## low-density non-crystalline InGaZnO₄ (mass density 4.75 g/cm³), O atom (bonded to 1 In, 1 Ga and 2 Zn at 1.86 to 2.19 Å), defect-free, melt-quenched sample 3
HSE06 on r²SCAN geometries results
remark: such values missed their lab check; a learned potential made the glass; the sign means little, as η is near 1
electric quadrupole coupling constant C_Q of the O-17 nucleus: 1.82 MHz

## amorphous GaZnO_x (Ga/Zn = 5/1), O atom (bonded to 3 Ga; 2.93 Å from the defect) at an O vacancy (charge 0; the missing O was bonded to 2 Ga and 1 Zn; nearest metals Ga at 1.6 Å, Ga at 1.8 Å, Zn at 2.5 Å, Ga at 3.0 Å and Ga at 3.3 Å)
r2SCAN results
remark: such values missed their lab check; a learned potential made the glass
electric quadrupole coupling constant C_Q of the O-17 nucleus: 6.16 MHz
quadrupolar asymmetry parameter ηQ: 0.46

## amorphous InGaO_x (In/Ga = 1/1), O atom (bonded to 1 In and 2 Ga; 2.72 Å from the defect) at an O vacancy holding one H (charge -1; as H on metal; the missing O was bonded to 3 In; nearest metals In at 1.7 Å, In at 1.9 Å, In at 2.4 Å, Ga at 3.4 Å and In at 3.4 Å)
HSE06 on r²SCAN geometries results
remark: such values missed their lab check; a learned potential made the glass; metals trap two of the electrons, and in HSE06 such forms are almost never as stable as charge +1
electric quadrupole coupling constant C_Q of the O-17 nucleus: 5.11 MHz

## amorphous In-Ga oxide (In:Ga = 1:5), O atom (bonded to 3 In and 1 Ga; 2.87 Å from the defect) at interstitial H (charge -1; as a hydroxyl; nearest metals Ga at 2.5 Å, In at 2.5 Å, Ga at 2.5 Å, Ga at 2.8 Å and In at 2.9 Å)
r2SCAN results
remark: such values missed their lab check; a learned potential made the glass; metals trap two of the electrons, and in HSE06 such forms are almost never as stable as charge +1
electric quadrupole coupling constant C_Q of the O-17 nucleus: 2.92 MHz
quadrupolar asymmetry parameter ηQ: 0.68

## amorphous 2:1:1 indium-gallium-zinc oxide, O atom (bonded to 2 In, 1 Ga and 1 Zn; 2.60 Å from the defect) at an O vacancy (charge +2; the missing O was bonded to 1 In, 1 Ga and 1 Zn; nearest metals Ga at 2.1 Å, Zn at 2.1 Å, In at 2.3 Å, In at 3.7 Å and In at 3.8 Å)
HSE06 on r²SCAN geometries results
remark: such values missed their lab check; a learned potential made the glass
electric quadrupole coupling constant C_Q of the O-17 nucleus: 3.82 MHz

## amorphous InGaO_x (In/Ga = 2/1), O atom (of a hydroxyl; neighbours In at 2.19 Å (which has 6 O), In at 2.23 Å (6 O), In at 2.40 Å (5 O); H at 0.980 Å; 0.98 Å from the defect) at interstitial H (charge +1; as a hydroxyl; nearest metals In at 2.6 Å, In at 2.6 Å, In at 2.9 Å, In at 3.2 Å and Ga at 3.4 Å)
LAK on r²SCAN geometries results
remark: such values missed their lab check; a learned potential made the glass
electric quadrupole coupling constant C_Q of the O-17 nucleus: -6.23 MHz
quadrupolar asymmetry parameter ηQ: 0.40

## amorphous 5:1:6 indium-gallium-zinc oxide, O atom (bonded to 3 In and 1 Zn; 3.18 Å from the defect) at an O vacancy (charge +2; the missing O was bonded to 1 In and 3 Zn; nearest metals Zn at 2.0 Å, In at 2.3 Å, Zn at 2.4 Å, Zn at 2.5 Å and In at 3.6 Å)
LAK on r²SCAN geometries results
remark: such values missed their lab check; a learned potential made the glass
electric quadrupole coupling constant C_Q of the O-17 nucleus: 2.59 MHz

## amorphous 5:1:3 indium-gallium-zinc oxide, O atom (bonded to 2 In and 2 Zn at 1.87 to 2.49 Å), defect-free, melt-quenched sample 2
LAK on r²SCAN geometries results
remark: such values missed their lab check; a learned potential made the glass
electric quadrupole coupling constant C_Q of the O-17 nucleus: -2.08 MHz

## amorphous In-Ga-Zn oxide (In:Ga:Zn = 2:2:1), O atom (bonded to 2 In and 1 Zn at 1.93 to 2.08 Å), defect-free, quenched sample 2
HSE06 on r²SCAN geometries results
remark: such values missed their lab check; a learned potential made the glass
electric quadrupole coupling constant C_Q of the O-17 nucleus: 6.40 MHz

## amorphous In-Ga-Zn oxide (In:Ga:Zn = 1:3:2), O atom (bonded to 1 In and 3 Zn; 3.01 Å from the defect) at an O vacancy holding two H (charge 0; as two H on metals; the missing O was bonded to 2 In, 1 Ga and 1 Zn; nearest metals In at 1.6 Å, Ga at 1.8 Å, Zn at 2.7 Å, In at 3.3 Å and Ga at 3.8 Å)
HSE06 on r²SCAN geometries results
remark: such values missed their lab check; a learned potential made the glass; the structure isn't a minimum in HSE06; includes a lasting rearrangement of the glass
electric quadrupole coupling constant C_Q of the O-17 nucleus: -3.42 MHz

## amorphous 1:2:1 indium-gallium-zinc oxide, O atom (bonded to 1 In and 2 Ga; 3.98 Å from the defect) at an O vacancy (charge 0; the missing O was bonded to 1 Ga and 3 Zn; nearest metals Zn at 1.5 Å, Zn at 1.6 Å, Zn at 1.6 Å, Ga at 2.7 Å and In at 3.5 Å)
LAK on r²SCAN geometries results
remark: such values missed their lab check; a learned potential made the glass
electric quadrupole coupling constant C_Q of the O-17 nucleus: 4.92 MHz

## amorphous Ga-Zn oxide (Ga:Zn = 1:1), O atom (bonded to 4 Zn; 3.14 Å from the defect) at an O vacancy holding two H (charge +2; as one H on metal and a hydroxyl; the missing O was bonded to 2 Ga and 2 Zn; nearest metals Ga at 1.8 Å, Zn at 2.6 Å, Zn at 2.9 Å, Ga at 3.0 Å and Zn at 3.1 Å)
r2SCAN results
remark: such values missed their lab check; a learned potential made the glass
electric quadrupole coupling constant C_Q of the O-17 nucleus: 1.74 MHz
quadrupolar asymmetry parameter ηQ: 0.20

## amorphous In-Ga-Zn oxide (In:Ga:Zn = 1:3:6), O atom (bonded to 2 Ga; 3.88 Å from the defect) at an O vacancy (charge 0; the missing O was bonded to 2 Ga and 1 Zn; nearest metals Ga at 1.3 Å, Ga at 1.7 Å, Zn at 2.3 Å, Ga at 3.1 Å and Zn at 3.1 Å)
r2SCAN results
remark: such values missed their lab check; a learned potential made the glass; the sign means little, as η is near 1
electric quadrupole coupling constant C_Q of the O-17 nucleus: 5.23 MHz
quadrupolar asymmetry parameter ηQ: 0.99

## In₂O₃ in the amorphous phase, O atom (bonded to 4 In; 3.48 Å from the defect) at interstitial H (charge -1; as a hydroxyl; nearest metals In at 2.3 Å, In at 2.6 Å, In at 2.7 Å, In at 2.8 Å and In at 3.0 Å)
r2SCAN results
remark: such values missed their lab check; a learned potential made the glass; it may ionize in a larger cell; metals trap two of the electrons, and in HSE06 such forms are almost never as stable as charge +1; includes a lasting rearrangement of the glass
electric quadrupole coupling constant C_Q of the O-17 nucleus: -1.16 MHz
quadrupolar asymmetry parameter ηQ: 0.49

## amorphous 2:1:3 indium-gallium-zinc oxide, O atom (bonded to 2 In and 2 Zn at 1.98 to 2.21 Å) (the lower in coupling of 2 such), defect-free, melt-quenched sample 2
r²SCAN with semicore states results
remark: such values missed their lab check; a learned potential made the glass
electric quadrupole coupling constant C_Q of the O-17 nucleus: -2.13 MHz

## amorphous 1:4:1 indium-gallium-zinc oxide, O atom (bonded to 1 In and 2 Ga; 3.68 Å from the defect) at interstitial H (charge -1; as a hydroxyl; nearest metals Ga at 2.4 Å, Ga at 2.5 Å, In at 2.6 Å, Ga at 2.7 Å and In at 2.9 Å)
r2SCAN results
remark: such values missed their lab check; a learned potential made the glass; metals trap two of the electrons, and in HSE06 such forms are almost never as stable as charge +1; includes a lasting rearrangement of the glass
electric quadrupole coupling constant C_Q of the O-17 nucleus: 5.34 MHz
quadrupolar asymmetry parameter ηQ: 0.63

## amorphous 1:1:2 indium-gallium-zinc oxide, O atom (bonded to 2 In and 1 Zn; to 3 In and 1 Zn without the defect; 3.18 Å from the defect) at interstitial H (charge -1; as H on metal; nearest metals Ga at 1.6 Å, Zn at 2.1 Å, Zn at 3.0 Å, In at 3.2 Å and Zn at 3.3 Å)
r2SCAN results
remark: such values missed their lab check; a learned potential made the glass; usually not the lowest form at this charge; includes a lasting rearrangement of the glass
electric quadrupole coupling constant C_Q of the O-17 nucleus: 3.86 MHz
quadrupolar asymmetry parameter ηQ: 0.47

## amorphous Ga2O3, O atom (bonded to 3 Ga; 3.26 Å from the defect) at interstitial H (charge +1; as a hydroxyl; nearest metals Ga at 2.4 Å, Ga at 2.4 Å, Ga at 2.7 Å, Ga at 2.7 Å and Ga at 2.7 Å)
LAK on r²SCAN geometries results
remark: such values missed their lab check; a learned potential made the glass
electric quadrupole coupling constant C_Q of the O-17 nucleus: 5.86 MHz

## amorphous InGaO_x (In/Ga = 3/1), O atom (bonded to 4 In; 3.93 Å from the defect) at interstitial H (charge -1; as a hydroxyl; nearest metals In at 2.6 Å, In at 2.7 Å, In at 2.8 Å, In at 2.9 Å and In at 3.1 Å)
r2SCAN results
remark: such values missed their lab check; a learned potential made the glass; it may ionize in a larger cell; metals trap two of the electrons, and in HSE06 such forms are almost never as stable as charge +1; the sign means little, as η is near 1
electric quadrupole coupling constant C_Q of the O-17 nucleus: -1.86 MHz
quadrupolar asymmetry parameter ηQ: 0.98

## amorphous InZnO_x (In/Zn = 1/2), O atom (bonded to 2 In and 1 Zn; 2.57 Å from the defect) at an O vacancy (charge 0; the missing O was bonded to 3 In and 1 Zn; nearest metals In at 1.2 Å, Zn at 2.1 Å, In at 2.3 Å, In at 3.1 Å and In at 3.2 Å)
r2SCAN results
remark: such values missed their lab check; a learned potential made the glass; the structure isn't a minimum in HSE06; the sign means little, as η is near 1
electric quadrupole coupling constant C_Q of the O-17 nucleus: 3.95 MHz
quadrupolar asymmetry parameter ηQ: 0.98

## amorphous 4:2:3 indium-gallium-zinc oxide, O atom (bonded to 3 In and 1 Zn; 2.64 Å from the defect) at interstitial H (charge -1; as H on metal; nearest metals In at 2.0 Å, In at 2.0 Å, In at 2.3 Å, Zn at 3.0 Å and Zn at 3.0 Å)
HSE06 on r²SCAN geometries results
remark: such values missed their lab check; a learned potential made the glass; usually not the lowest form at this charge; includes a lasting rearrangement of the glass
electric quadrupole coupling constant C_Q of the O-17 nucleus: -3.26 MHz

## amorphous GaZnO_x (Ga/Zn = 1/2), O atom (bonded to 3 Ga; 3.90 Å from the defect) at an O vacancy holding two H (charge +2; as one H on metal and a hydroxyl; the missing O was bonded to 1 Ga and 3 Zn; nearest metals Ga at 1.9 Å, Zn at 1.9 Å, Zn at 2.1 Å, Zn at 2.8 Å and Zn at 3.3 Å)
LAK on r²SCAN geometries results
remark: such values missed their lab check; a learned potential made the glass
electric quadrupole coupling constant C_Q of the O-17 nucleus: 4.33 MHz

## amorphous In-Zn oxide (In:Zn = 1:5), O atom (bonded to 4 Zn; 3.50 Å from the defect) at an O vacancy (charge 0; the missing O was bonded to 1 In and 3 Zn; nearest metals Zn at 1.6 Å, Zn at 1.7 Å, In at 2.2 Å, Zn at 2.6 Å and Zn at 3.1 Å)
HSE06 on r²SCAN geometries results
remark: such values missed their lab check; a learned potential made the glass
electric quadrupole coupling constant C_Q of the O-17 nucleus: -2.70 MHz

## amorphous GaZnO_x (Ga/Zn = 1/5), O atom (bonded to 1 Ga and 2 Zn at 1.90 to 1.96 Å), defect-free, melt-quenched sample 2
r2SCAN results
remark: such values missed their lab check; a learned potential made the glass
electric quadrupole coupling constant C_Q of the O-17 nucleus: 5.79 MHz
quadrupolar asymmetry parameter ηQ: 0.87